Computed values

With B3LYP-D4/C-PCM with 12 explicit outer waters, we obtain for aqueous-phase [CuBr(H2O)4]+ (square pyramidal, doublet) a mean bond length from Cu to Br of 2.504 Å, a mean bond length from Cu to water of 2.074 Å, a number of hydrogen bonds donated to the outer waters of 8 and a number of hydrogen bonds accepted from the outer waters of 5.
With a collision-limit estimate on ωB97M-V//PBE0-D3(BJ), we obtain for the gas-phase reaction GaH(NMe2)2 → GaH(NMe2) + NMe2 (remark: not checked against measurements) a log10 of an upper bound on the high-pressure rate constant in s⁻¹ (200 °C) of -14.6, a log10 of an upper bound on the high-pressure rate constant in s⁻¹ (300 °C) of -8.6 and a log10 of an upper bound on the high-pressure rate constant in s⁻¹ (400 °C) of -4.4.
Calculations on the reaction 5 MoO2Br2(g) + 4 Si2Cl6(g) + 17 H2(g) → Mo5Si3(s) + 5 SiBr2Cl2(g) + 14 HCl(g) + 10 H2O(g) with r2SCAN+rVV10//rev-vdW-DF2 (remark: this method missed its lab check, putting depositions too far uphill) yield an electronic reaction energy of 2.07 eV, a reaction free energy with each gas at 1 bar (200 °C) of 0.90 eV, a reaction free energy with each gas at 1 bar (300 °C) of 0.30 eV and a reaction free energy with each gas at 1 bar (400 °C) of -0.25 eV.
Calculations on the [Sn(HO2)(OH)5]²⁻ dianion in the aqueous phase (octahedral, singlet, ligand bound by 1 O, protonated at O; ligand, in any protonation state: peroxide) with B3LYP-D4/C-PCM with 12 explicit outer waters yield a mean bond length from Sn to the ligand's O of 2.149 Å, a mean bond length from Sn to hydroxide of 2.085 Å, a number of hydrogen bonds donated to the outer waters of 2 and a number of hydrogen bonds accepted from the outer waters of 11.
With RPBE//rev-vdW-DF2, we obtain for the formation of Rh(PF3)2* and SiCl4* from RhCl(PF3)2* and SiCl3* on the Si-terminated (011) facet of MnP-type RhSi (b < a < c setting) (remark: further bonds break past the saddle) an activation barrier from the separately adsorbed reactants of 1.24 eV.
Calculations on Mg on Hf's site in HfSiO4 [I41/amd] with r²SCAN yield a unpaired electrons (charge 0) of 0.0, a unpaired electrons (charge -1) of 1 and a unpaired electrons (charge -2) of 0.0.
With r²SCAN, we obtain for La-doped wurtzite Al0.75Sc0.25N with La on 16.7% of cation sites (stress-free, one quasi-random Al28Sc12La8N48 cell) a longitudinal sound speed along c at open circuit of 7.61 km/s.
With CCSD(T)//PBE0-D3(BJ), we obtain for the gas-phase reaction PH2(NH2) → PH + NH3 (remark: not checked against measurements; the products need a change of spin) an activation enthalpy at 298 K (one step) of 242.7 kJ/mol.
Calculations on the initial uptake of bis(cyclopentadienyl)cobalt after the inhibitor bis(dimethylamino)dimethylsilane (100 Pa; a layer with a one-molecule gap in each cell wherever it stays) on bare Cu(111) versus amorphous SiO2 with 4.1 OH per nm² (precursor at 10 Pa) with transition-state theory on r2SCAN+rVV10 (no better than guessing on published processes) (remark: this method missed its lab check on sticking probabilities; first steps on ideal surfaces, not a film's selectivity; one patch of a glass that a learned potential made; the slab has a lower form; this approach missed its lab check on selectivity; uptake on Cu(111) may be too high; uptake on SiO2 is rough) yield a log10 of the uptake rate on Cu(111) over that on SiO2 (150 °C) of 10.9, a log10 of the uptake rate on Cu(111) over that on SiO2 (250 °C) of 8.8 and a log10 of the uptake rate on Cu(111) over that on SiO2 (350 °C) of 7.3.
With r2SCAN on r2SCAN+rVV10 geometries, we obtain for a free-standing brookite TiO2(001) slab with 6 cation layers (indexed on a 9.2 × 5.4 × 5.1 Å cell, with 2 HF taken up on each face per 50 Å² cell) (remark: not checked against measurements) a surface energy (mean of both faces, relative to the crystal and free HF at 0 K) of 0.05 J/m² and an energy change from the bare film (per HF taken up, negative if favorable) of -1.716 eV.
Calculations on orthorhombic I7Ta3 [Cmce] with rev-vdW-DF2 yield a highest phonon frequency, without LO-TO splitting of 197 cm-1, a zero-point energy of 0.020 eV/atom and a vibrational entropy at 298 K per mole of formula units of 447.2 J/(mol K).
Calculations on the reaction N-H* + Hf(NMe2)4 → N-Hf(NMe2)3* + HNMe2 (Hf(NMe2)4 = tetrakis(dimethylamido)hafnium) at a full inhibitor layer of CF3COOH (bound by CF3COOH + NH2* → C2O2F3* + NH3; 3.4 per nm²) on amorphous Si3N4 with 4.3 NH2 and 4.3 NH per nm² (1.16 nm² cell, gas at 10 Pa) with transition-state theory on HSE06-D3(BJ)//r2SCAN+rVV10 (remark: not checked against measurements; its edge-sharing tetrahedra may be unusually reactive; one patch of a glass that a learned potential made; the slab has a lower form; with estimated vibrations) yield a Arrhenius activation energy of the reaction from the adsorbed state (250 °C) of 1.63 eV, a log10 of the rate constant of the reaction from the adsorbed state in s⁻¹ (250 °C) of -6.5 and a log10 of the reaction probability per collision (250 °C) of -21.1.
With ωB97M-V//PBE0-D3(BJ), we obtain for gaseous MoEt4 an energy of the broken-symmetry singlet relative to the triplet of 38.3 kJ/mol.
With one-shot HSE06 on r2SCAN+rVV10 orbitals and geometries, we obtain for a free-standing HfO2 slab (parent phase: non-polar orthorhombic Pbcn, orientation: (100), cation layers: 6) (indexed on a 4.9 × 5.7 × 5.2 Å cell, with 1 H2O taken up on each face per 30 Å² cell) (remark: not checked against measurements; sensitive to the arrangement of H; the k-mesh can miss a band edge) an electron affinity (from the bulk band edge, mean of both faces) of 1.67 eV.
With PBE0-D3(BJ)//ωB97X-D3(BJ), we obtain for the reaction GeF3(g) + e⁻ → GeF2⁺(g) + F⁻(g) + e⁻ (remark: not checked against measurements) a thermochemical threshold energy at 0 K of 11.05 eV.
Calculations on polar o-ZrO2 co-doped on the cation sublattice with Lu (3.12%) and Nb (3.12%) (stress-free, one quasi-random Zr30LuNbO64 cell) with PBEsol (remark: not checked against measurements) yield a mean optical permittivity of 5.55.
Calculations on the point defect H_O in monoclinic zirconia [P21/c] (threefold O site, charge +1, no free-carrier scattering, 1e20 defects/cm³, averaged over directions) with HSE06 (partly with r2SCAN force constants) + T-matrix and Boltzmann transport (remark: the same calculation in r2SCAN missed its lab check on dopants that give free carriers; the defect's scattering is probably a little low; the host's anharmonic force constants fit less well than usual) yield a reduction of the lattice thermal conductivity at 300 K of 4.7 % and an added thermal resistivity at 300 K of 4.4 m K/kW.
Calculations on an O dangling bond (backed by one Si) near the interface of SiO2 on Si(001) (model 3) (5.4 Å into the amorphous SiO2 from interface 1, Fermi level at the VBM of Si, against H2 molecules) with HISS (remark: one site in one model; not checked against measurements) yield a formation energy from the H-passivated site (charge 0) of 3.19 eV and a formation energy from the H-passivated site (charge -1) of 3.37 eV.
With LC-ωPBE-D3(BJ)/SMD//B3LYP-D4, we obtain for the aqueous cleavage of the Si-N bond of Si(OH)3-NHSiF3 (a cluster model of silicon nitride) by F⁻ (3 further explicit waters, etchant at 1 mol/L, associative path) (remark: this method missed its lab check; ωB97M-V's Si-N barriers are far below those from measured etch rates) a Gibbs energy barrier at 25 °C (largest rise from the reactants or any minimum reached first) of 81.0 kJ/mol and a log10 of the Eyring rate per bond in s⁻¹ (25 °C, 1 mol/L of etchant) of -1.4.
Calculations on Bi on P's site at the intrinsic stacking fault on (111) in cubic gallium phosphide [F-43m] (charge 0) with r2SCAN (VASP) (remark: not checked against measurements; no larger than its uncertainty) yield a change in the fault energy per 1% of sites (of the P sites, estimated for a dilute random solution) of -0.2 mJ/m².
With ωB97M-V/C-PCM//B3LYP-D4, we obtain for the splitting of Si(GeH3)2(OH)-SiH3 (a cluster standing in for SiGe) at its Si-Si bond by HF in water (3 further explicit waters, etchant at 1 mol/L, an alternative to the lowest path found, associative path) (remark: this method missed its lab check) a Gibbs energy barrier at 25 °C (largest rise from the reactants or any minimum reached first) of 108.1 kJ/mol.
With RPBE, we obtain for the Σ31 (651)[-111] symmetric tilt grain boundary in CsCl-type RhAl (remark: not checked against measurements) a work of separation of 2.32 J/m².
Calculations on N in place of O at the 180° domain wall on (010) in polar orthorhombic (Pca21) HfO2 (with the tetragonal pattern reversed and the polar layers in register, which is locally Pbca, charge -1, defect at (0.25, 0.75, 0.25) of the non-polar parent's cell, 3-fold O site, one defect per 53 Å² of wall) with r2SCAN+rVV10 (remark: not checked against measurements; uncorrected for its images' field, which can attract the wall) yield a binding energy to the wall (positive if they attract) of 0.049 eV and a size of its energy difference between the two domains of 0.000 eV.
With HSE06-D3//r2SCAN+rVV10, we obtain for AlMe2Cl adsorbed on hydroxylated wurtzite ZnO(10-10), with 3.0 terminal OH, 3.0 bridging OH and 3.0 H2O per nm² (coverage 0.75 per nm², intact) (remark: not checked against measurements; counts from the monomer, though the vapour can be largely dimers; a bond of the surface opens) an adsorption energy (negative if bound) of -2.08 eV.
Calculations on gaseous GaBr2I (name: dibromoiodogallium) with PBE0-D3(BJ)//ωB97X-D3(BJ) (remark: not checked against measurements; probably a little low, as the bonds to iodine come out too short) yield a vertical electron affinity of 0.89 eV and an anion vertical detachment energy of 3.10 eV.
Calculations on an O atom (bonded to 2 Ga and 1 Zn; 3.81 Å from the defect) at an O vacancy holding one H (charge -1; as H on metal; the missing O was bonded to 2 Ga and 2 Zn; nearest metals Ga at 1.3 Å, Zn at 1.8 Å, Zn at 2.0 Å, Zn at 3.1 Å and Ga at 3.6 Å) in a-InGaZnO (In:Ga:Zn = 1:3:6) with r²SCAN (remark: such values missed their lab check; a learned potential made the glass; metals trap two of the electrons, and in HSE06 such forms are almost never as stable as charge +1; includes a lasting rearrangement of the glass) yield a quadrupole coupling C_Q of ¹⁷O of 4.37 MHz and a field-gradient asymmetry η of 0.84.
Calculations on N on Ga's site in wurtzite GaN [P63mc] (net spin 1 μB at charge +1 and 0 μB at charge 0) with r²SCAN (remark: such barriers missed their lab check, and real ones can be far lower) yield a classical capture barrier from the configuration-coordinate curves (electron capture at charge +1) of 0.10 eV, a Marcus capture barrier (electron capture at charge +1) of 0.06 eV and a Marcus capture barrier (hole capture at charge 0) of 0.26 eV.
Calculations on an adsorbed iron cluster of 5 atoms on single-layer WSe2 (lowest flat-lying form) with r2SCAN+rVV10 yield a shortest Fe-Fe distance within the cluster of 2.29 Å, a shortest distance to a surface Se atom of 2.48 Å, a net Bader charge on the cluster of 0.85 e, a net Hirshfeld spin moment on the cluster of 16.3 μB and an adhesion energy against the free cluster frozen in this shape (positive if bound) of 2.66 eV.
With rev-vdW-DF2, we obtain for Ni substituting for one Al atom at a depth of 4.7 Å in Al-terminated θ-CuAl2(001) (remark: this method missed its lab check on pure metals) a substitution energy (Ni taken from ferromagnetic solid Ni, Al returned to solid Al) of -0.03 eV.
With HSE06-D3(BJ)//r2SCAN+rVV10 with a ωB97M-V cluster correction, we obtain for the etch step (*Si)2SiCl2 + Cl(g) → (*Si)SiCl3 + *Si• (Cl• breaking the Si-Si back bond; once the site has reacted with 1 HCl) on Si(100)-(2×1), with one H on each dimer atom (1.18 nm² cell) (remark: not checked against measurements; the path was followed in a higher electronic state; without the halogen atom's spin-orbit coupling) a reaction energy (from the separated reactants to the product) of -1.89 eV.
Calculations on interstitial C (C_i) diffusion in cubic AlOs [Pm-3m] (under 1 bar each of CH4 and H2, as if the solution stayed dilute and no compound formed) with RPBE + harmonic transition-state theory on rescaled r2SCAN geometries and vibrations (remark: not checked against measurements) yield a log10 of the permeability in atoms/(m s) (100 °C) of -29.2, a log10 of the permeability in atoms/(m s) (400 °C) of -3.8 and a log10 of the permeability in atoms/(m s) (800 °C) of 8.2.
Calculations on gaseous IrI(CO) (name: carbonyliodoiridium) with ωB97X-D3(BJ) (remark: a ground state's spin is unsure) yield a harmonic wavenumber (mode 1 of 6 in ascending order) of 20 cm-1, a harmonic wavenumber (mode 2 of 6 in ascending order) of 208 cm-1, a harmonic wavenumber (mode 3 of 6 in ascending order) of 406 cm-1, a harmonic wavenumber (mode 4 of 6 in ascending order) of 411 cm-1, a harmonic wavenumber (mode 5 of 6 in ascending order) of 490 cm-1 and a harmonic wavenumber (mode 6 of 6 in ascending order) of 2157 cm-1.